DFT results

With PBEsol, we obtain for the (110) face of CrTaO4 (I41md) (d_slab = 9.3 Å) an IP of 6.0 eV.

Calculations on the (010) face of ordered NbAs0.5P0.5 (Pc) (d_slab = 14.3 Å) with PBE yield an IP of 4.1 eV.

Calculations on the (100) face of ordered InAs0.8Sb0.2 (I-4m2) (d_slab = 4.4 Å) with PBE+D3 yield an IP of 4.7 eV.

With PBEsol, we obtain for the (010) face of ordered Ge0.5Si0.5O2 (P21212) (d_slab = 4.7 Å) an IP of 7.7 eV.

Calculations on the (11-20) face of ordered Cd0.5Zn0.5O (P3m1) (d_slab = 6.8 Å) with PBEsol yield an IP of 5.9 eV.

With PBE, we obtain for a (101) film of LiMgN (≈12-Å-thick layer) an IP of 3.2 eV.

With PBE, we obtain for the (11-20) face of Ga2Al2Sb3As (R3m) (d_slab = 6.5 Å) an IP of 4.9 eV.

Calculations on a sheet of As4TeSe5 with PBE+D3(BJ) (remark: doubtful) yield an IP of 4.7 eV.

With r2SCAN, we obtain for the (11-20) face of ordered CdS0.8Se0.2 (R3m) (d_slab = 6.2 Å) an IP of 6.1 eV.

With HSE06@PBE, we obtain for a sheet of ordered In0.5Ga0.5S (remark: doubtful) an IP of 6.9 eV.

Calculations on the (11-20) face of YScAlN3 (P3m1) (d_slab = 8.0 Å) with PBEsol yield an IP of 3.2 eV.

Calculations on a (001) film of ZnWO4 (thickness ≈ 7 Å, S substituted for the outermost O) with PBEsol yield an IP of 6.8 eV.